Simulation summary

RPBE//r2SCAN+rVV10 gives the reaction SiH3Cl(g) → SiH2Cl* + H* (dissociative adsorption; SiH2Cl goes to the Ge rest atom and H to the Ge adatom) at an adatom and the nearest rest atom (bare Ge and bare Ge) on clean germanium (111) surface with a 2×2 array of adatoms (A = 1.66 nm² per surface cell) (remark: not checked against measurements) an E_ads before reaction (negative = bound) of 0.19 eV, a reaction energy relative to the separated reactants of 0.67 eV and an energy change from the separated reactants to the product, at the best site located of -0.31 eV.

r2SCAN+rVV10 predicts that the reaction O-Ta(NMe2)3(OH)* + H2O → O-Ta(NMe2)2(OH)2* + HNMe2 (co-reactant's ligand exchange; following O-H* + Ta(NMe2)5 → O-Ta(NMe2)4* + HNMe2 and then O-Ta(NMe2)4* + H2O → O-Ta(NMe2)3(OH)* + HNMe2; the grafted Ta is bonded to one O of the surface) on (101) surface of α-cristobalite SiO2 with 4.9 Q³ silanols per nm² (in-plane supercell area of 1.63 nm²) (remark: not checked against measurements) has an adsorption energy E_ads of the reactant (negative = exothermic) of -1.10 eV, an energy of reaction ΔE_r (reactants and products both separated) of -0.59 eV, a reaction energy ΔE_r before product desorption, referenced to the separated reactants of -1.68 eV and an energy of desorption of the volatile reaction product of 1.08 eV.

HSE06-D3(BJ)//r2SCAN+rVV10 with a ωB97M-V cluster correction gives the etch step (*Si)2(*SiCl)Si• + Cl2(g) → (*Si)2(*SiCl)SiCl + Cl(g) (the dangling bond taking Cl from Cl2) on Si(100)(2×1) with two Cl atoms per dimer (one on each Si) (simulation cell of 1.18 nm²) (remark: not checked against measurements; without the halogen atom's spin-orbit coupling) an adsorption energy E_ads before reaction (negative = exothermic) of -0.27 eV and an energy of reaction for infinitely separated reactants and products of -1.72 eV.

HSE06-D3(BJ)//r2SCAN+rVV10 with a ωB97M-V cluster correction gives the etch step (*N)SiF3 + PF3(g) → *N(PF2) + SiF4(g) (PF3 breaking the last Si-N back bond; once the site has reacted with 2 HF) on β-Si3N4(0001) with surface group densities of 6.0 nm⁻² for NH2 and 6.0 nm⁻² for NH (simulation cell of 1.50 nm²) (remark: not checked against measurements) an adsorption energy E_ads before reaction (negative = exothermic) of -0.34 eV, an energy of reaction for infinitely separated reactants and products of 0.11 eV and a reaction energy before product desorption (relative to isolated reactants) of -0.15 eV.